low-density a-InGaZnO<sub>4</sub> (ρ = 4.75 g/cm³), O atom (bonded to 2 In, 1 Ga and 1 Zn; 3.12 Å from the defect) at interstitial H (charge +1; as a hydroxyl; nearest metals Zn at 2.5 Å, In at 2.6 Å, Ga at 2.6 Å, Zn at 2.6 Å and Zn at 2.8 Å); LAK on r2SCAN geometries (remark: such values missed their lab check; a learned potential made the glass; includes a lasting rearrangement of the glass); ¹⁷O C_Q: 2.93 MHz
amorphous In-Ga-Zn oxide (In:Ga:Zn = 2:2:1), O atom (bonded to 2 Ga and 1 Zn; 2.58 Å from the defect) at interstitial H (charge -1; as a hydroxyl; nearest metals Zn at 2.5 Å, Ga at 2.5 Å, In at 2.7 Å, Ga at 2.8 Å and Ga at 2.8 Å); r2SCAN (remark: such values missed their lab check; a learned potential made the glass; metals trap two of the electrons, and in HSE06 such forms are almost never as stable as charge +1); ¹⁷O C_Q: 5.49 MHz; electric field gradient asymmetry parameter: 0.34
amorphous mixed oxide of indium, gallium and zinc in the atomic proportions 2:1:1, O atom (bonded to 1 In, 1 Ga and 2 Zn; 3.69 Å from the defect) at interstitial H (charge +1; as a hydroxyl; nearest metals Ga at 2.5 Å, Zn at 2.6 Å, In at 2.7 Å, Zn at 2.8 Å and In at 3.0 Å); HSE06 on r2SCAN geometries (remark: such values missed their lab check; a learned potential made the glass; includes a lasting rearrangement of the glass); ¹⁷O C_Q: 4.05 MHz